Computed values

Compound, Case, Theory, Result
transition state for conversion of Ta(CH3O)3F2 and CH3OH into Ta(CH3O)4F and HF by homogeneous vapor-phase protonolysis, along the singlet reaction coordinate, ωB97X-D3(BJ), interatomic distance R(H-F) of the incipient bond 0.98 Å; MBO(H···F) for the bond being formed 0.81
intermediate in the homogeneous gas-phase conversion of RhClF5 and HCl into RhCl2F4 and HF via protolysis, "quartet, whose only reacting bonds are the old Rh-F and the new H-F, off the path", ωB97X-D3(BJ), H–F separation for the bond created by the reaction 0.97 Å; Mayer bond index of the H-F bond that the reaction creates 0.80
the transition state of the gas-phase protolysis MoO2F2 + HN(CH3)2 → MoO2(N(CH3)2)F + HF, singlet path, ωB97X-D3(BJ), interatomic distance R(H-F) of the incipient bond 1.04 Å; MBO(H···F) for the bond being formed 0.70
post-reaction complex of the gas-phase protolysis PtF6 + HCl → PtClF5 + HF, triplet spin state, ωB97X-D3(BJ), H–F separation for the bond created by the reaction 0.98 Å; Mayer bond index of the H-F bond that the reaction creates 0.81
transition state for conversion of Ir(CH3O)2F4 and CH3OH into Ir(CH3O)3F3 and HF by homogeneous vapor-phase protonolysis, quartet pathway, ωB97X-D3(BJ), interatomic distance R(H-F) of the incipient bond 0.94 Å; MBO(H···F) for the bond being formed 0.92